BaPdZnAs2 [I-4m2] by HISS+SOC -> theoretical E_g 0.00 eV
CoRuAu2 [I-4m2], on the lattice of RuRhAu2 by PBEsol+DMFT -> theoretical E_g 0.00 eV